Calculated properties

Calculations on [Mg(C$_{6}$H$_{6}$O$_{7}$)(H$_{2}$O)$_{3}$] in water (octahedral, singlet, ligand bound by 1 alcohol OH and 2 carboxyl O, protonated at carboxyl O and coordinated alcohol O; ligand, in any protonation state: citrate) with ωB97M-V/SMD//B3LYP-D4 with no outer waters yield a Mg charge in Knizia's intrinsic atomic orbital scheme of 1.65 e, a q$_{IAO}$(cit) of -1.81 e, an average IAO charge per water ligand of 0.06 e and an IAO partial charge of the most positively charged hydrogen atom of 0.436 e.